Simulation summary

With HSE06 ΔSCF on r2SCAN+rVV10 geometries, we obtain for an N atom (bonded to 2 C and Hf; one of 3 alike) of intact adsorbed Hf(NEtMe)4 on F-terminated m-HfO2(-111) (18.3 F nm⁻²) (at a coverage of 0.76/nm²) (remark: its lab check passed, but had no case like this; the surface is metastable, as it has a lower form; a bond of the surface opens) a core-level N 1s binding energy (from the vacuum level of the adsorbate-free surface, calibrated to one measured line) of 403.79 eV. With r2SCAN ΔSCF on r2SCAN+rVV10 geometries, we obtain for a surface N atom (bonded to 2 Si, and to Si of the adsorbate; 0.2 Å below the adsorbate-free surface's top heavy atom) beside reacted SiHCl3 (split into Cl2HSi (on N and Si) and Cl (on Si)) on pristine (0001) facet of β-phase Si3N4 (at a coverage of 0.67/nm²) (remark: its lab check passed, but had no case like this; the surface is metastable, as it has a lower form; other products may be lower) a core-level N 1s binding energy (from the vacuum level of the adsorbate-free surface, calibrated to one measured line) of 403.66 eV, a core-level N 1s binding-energy shift (relative to the substrate's own line) of 1.02 eV, an initial-state part of the N 1s shift (relative to the substrate's own line) of 0.94 eV and a final-state (screening) part of the N 1s shift (relative to the substrate's own line) of 0.08 eV.